Computed values

formula & method & remark & standard deviation over sites of the Fermi level, counted upwards from the conduction band minimum, at which the ion takes two electrons and parts into a neutral O vacancy and a distant ion (charge +1) [eV] \\
\hline
fluorine substituting for oxygen in amorphous gallium zinc oxide with Ga:Zn = 2:1 & DD-PBE0 & a learned potential made the glass; not checked against measurements & 0.22 \\